First-principles data

Compound	Symmetry	System	Method	Remark	Result
TiW3N4(100) slab	Imm2, No. 44	slab thickness = 7.1 Å	HSE12s	-	density of states within about 0.2 eV of the Fermi energy 0.289 states/eV per atom
Ti3MoCu2(110) slab	P4/mmm, No. 123	slab thickness = 8.9 Å	SG4	-	density of states within about 0.2 eV of the Fermi energy 1.211 states/eV per atom
BaPtNiAl5	Imm2, No. 44	-	mBEEF	-	density of states within about 0.2 eV of the Fermi energy 0.306 states/eV per atom
Ta3Cr(110) slab	P4/mmm, No. 123	slab thickness = 6.7 Å	GGA-PBEsol	-	work function φ 4.79 eV
InGaAlN3	Imm2, No. 44	-	LAK	-	calculated band gap 1.79 eV
SrInBF6	P1, No. 1	-	rVV10	-	me* 0.87 mₑ
BaCu2Al(10-10) slab	R-3m, No. 166	slab thickness = 6.2 Å	GGA-PBEsol	-	work function φ 3.08 eV
LiCaSn	P-6m2, No. 187	-	mBEEF	doubtful: it includes the strain energy of another functional's geometry	E_f -0.59 eV per atom
CdIn2SiAs4	I-42m, No. 121	neutral In-on-Si antisite, 32-atom supercell, referenced to the pure elements	MACE-MPA-0 (machine-learned potential)	-	ΔEf 0.22 eV
Ag2Cu3	R-3m	(0001) surface, 10.7 Å film	HSE06 hybrid DFT	doubtful: it includes the strain energy of another functional's geometry	E_surf 0.72 J m⁻²
In3N2P	P3m1, No. 156	neutral vacant P site (site 1 of 2), supercell size: 36 atoms	r2SCAN meta-GGA	-	average outward displacement of the defect's nearest neighbors -0.165 Å; maximum change in position of a host atom 0.353 Å
La2Ag4InGa3	P-4m2	Sn substituting for In, 1 in 4	vdW-DF	-	density of states within about 0.4 eV of the Fermi energy 0.608 states/eV per atom
ordered Mg4.5Cd0.5Au3	P-31m, No. 162	large pair separation	HSE12s	-	density of states within about 0.4 eV of the Fermi energy 0.286 states/eV per atom
Sr2Au3Zn4Sn	P-4m2, No. 115	-	GGA-PBEsol	-	E_f -0.47 eV per atom
BaIr	P63/mmc, No. 194	-	HSE12s	-	density of states within about 0.2 eV of the Fermi energy 1.155 states/eV per atom
InGa3Al4As8	C2, No. 5	-	GGA-PBEsol	-	calculated largest gap near EF 0.769 eV; calculated energy gap between occupied and unoccupied states 0.769 eV